Calculated properties

When substitutional Cr on the Co site in CoF6Os (R-3) (1 in 4) is calculated with DFT (PBEsol) (remark: doubtful: two programs disagree under PBEsol), the total magnetic moment per cell is 19 μ_B and the largest local spin magnetic moment μ_spin is 2.591 μ_B.

When substitutional N on the O site in strontium indate (Fd-3m) (1 in 16) is calculated with SCAN+rVV10, the total magnetic moment per cell is 1 μ_B and the largest local spin magnetic moment μ_spin is 0.579 μ_B.

We ran r2SCAN meta-GGA on neutral antisite Sb on the In sublattice in Al3As2InSb2 (R3m) (32-atom cell) and found that its total magnetic moment per cell is 0.074 μ_B and its largest local spin magnetic moment μ_spin is 0.021 μ_B.

When a neutral missing P atom (next to 3 Ga and 1 In) in As3Ga5InP3 (Pmm2) (24-atom cell) is calculated with r2SCAN meta-GGA (remark: doubtful), the total magnetic moment per cell is 0.444 μ_B and the largest local spin magnetic moment μ_spin is 0.052 μ_B.

When the neutral Co self-interstitial in BaCoO6Os (P312) (27-atom cell) is calculated with DFT (PBEsol), the total magnetic moment per cell is 0.000 μ_B and the largest local spin magnetic moment μ_spin is 0.000 μ_B.

We ran HSE06 hybrid DFT on Mg substituting for Na in monoclinic NaOH (P21/m) (1 in 8) (remark: doubtful) and found that its total magnetic moment per cell is 0.250 μ_B and its largest local spin magnetic moment μ_spin is 0.002 μ_B.

We ran r2SCAN meta-GGA on Pb substituting for Y in CaY2O4 (Fd-3m) (1 in 16) and found that its total magnetic moment per cell is 1 μ_B and its largest local spin magnetic moment μ_spin is 0.200 μ_B.

We ran DFT (PBEsol) on substitutional Y on the Sr site (9-fold site) in Ruddlesden–Popper O10Sr4Ti3 (25% Y) (remark: doubtful) and found that its total magnetic moment per cell is 0.200 μ_B and its largest local spin magnetic moment μ_spin is 0.062 μ_B.

We ran SCAN+rVV10 on the neutral Bi self-interstitial in BiGeNaTe3 (P3m1) (24-atom cell) (remark: doubtful: the moment doesn't fit the electron count, so bands are partly filled on this k-mesh) and found that its total magnetic moment per cell is 0.564 μ_B and its largest local spin magnetic moment μ_spin is 0.052 μ_B.

When H substituting for O (6-fold site) in Ba3SrNb2O9 (P-3m1) (1 in 18) is calculated with r2SCAN meta-GGA (remark: doubtful: the moment doesn't fit the electron count, so bands are partly filled on this k-mesh), the total magnetic moment per cell is 0.500 μ_B and the largest local spin magnetic moment μ_spin is 0.114 μ_B.

We ran r2SCAN+rVV10 on substitutional Nb on the Hf site in F6HfMn (R-3) (1 in 4) (remark: doubtful: it relaxed to a cell whose proportions differ from the given one's by over 8%) and found that its total magnetic moment per cell is 21 μ_B and its largest local spin magnetic moment μ_spin is 4.432 μ_B.

When Zn substituting for Al in Mn2CoAl (F-43m) (12.5% Zn) is calculated with vdW-DF-cx (remark: doubtful: the run may have ended in a false, metastable or unconverged electronic or spin state), the total magnetic moment per cell is 56.92 μ_B and the largest local spin magnetic moment μ_spin is 3.237 μ_B.

When substitutional Cu on the Ni site in CdNi4Yb (F-43m) (1 in 16) is calculated with HSE06 hybrid DFT (remark: doubtful), the total magnetic moment per cell is 5.74 μ_B.

When Hf substituting for Al (site 2 of 2) in SrAl4O7 (C2/c) (1 in 8) is calculated with rSCAN, the total magnetic moment per cell is 1 μ_B and the largest local spin magnetic moment μ_spin is 0.287 μ_B.

We ran DFT (PBEsol) on substitutional Mn on the Fe site in CaFeO5Sb (C2/c) (1 in 4) and found that its total magnetic moment per cell is 1 μ_B and its largest local spin magnetic moment μ_spin is 3.631 μ_B.

We ran vdW-DF2 on substitutional Sc on the Cd site in chalcopyrite cadmium silicon arsenide (1 in 8) (remark: doubtful) and found that its total magnetic moment per cell is 0.214 μ_B and its largest local spin magnetic moment μ_spin is 0.101 μ_B.

When a neutral missing B atom (site 2 of 2) in BBaS3 (P1) (30-atom cell) is calculated with TASK, the total magnetic moment per cell is 1.012 μ_B and the largest local spin magnetic moment μ_spin is 0.489 μ_B.

We ran vdW-DF2 on C substituting for N (site 3 of 5) in YSc7N8 (P4/mmm) (6.25% C) (remark: doubtful) and found that its total magnetic moment per cell is 0.123 μ_B and its largest local spin magnetic moment μ_spin is 0.029 μ_B.

When substitutional Ba on the K site (site 2 of 2) in BiCl6InK2 (R3) (1 in 8) is calculated with DFT (PBEsol) (remark: doubtful), the total magnetic moment per cell is 0.247 μ_B and the largest local spin magnetic moment μ_spin is 0.049 μ_B.

We ran r2SCAN meta-GGA on Ti substituting for V (4-fold site) in K3V5O14 (P31m) (1 in 10) and found that its total magnetic moment per cell is 1 μ_B and its largest local spin magnetic moment μ_spin is 0.264 μ_B.

When substitutional Ge on the B site in lithium tetracyanoborate (P-43m) (1 in 4) is calculated with mTASK, the total magnetic moment per cell is 1 μ_B and the largest local spin magnetic moment μ_spin is 0.132 μ_B.

We ran HLE17 on neutral interstitial Li in P2S6Ti (R3) (36-atom cell) and found that its total magnetic moment per cell is 1 μ_B and its largest local spin magnetic moment μ_spin is 0.411 μ_B.

When the neutral O self-interstitial in Cd6O8Sn (Fm-3m) (30-atom cell) is calculated with MS0, the total magnetic moment per cell is 0.000 μ_B and the largest local spin magnetic moment μ_spin is 0.000 μ_B.

When substitutional Ag on the Rh site in GaRhTiV (F-43m) (1 in 8) is calculated with r2SCAN meta-GGA, the total magnetic moment per cell is 25.94 μ_B and the largest local spin magnetic moment μ_spin is 2.498 μ_B.